Computed values

When B on Si's site next to interstitial Cr in diamond cubic Si [Fd-3m] (charge 0, spin 5/2, about C3v symmetry, nucleus: Si with 4 Si at 2.35 to 2.36 Å, 4.61 Å from the atom with the most spin, mean of 3 alike) is calculated with HSE06, the local spin population from Voronoi analysis is 0.009 electrons, the Ns↑ − Ns↓ in the atom's PAW sphere is 0.002 electrons, the p-orbital spin population in the atom's PAW sphere is 0.001 electrons and the d-orbital spin population in the atom's PAW sphere is 0.001 electrons.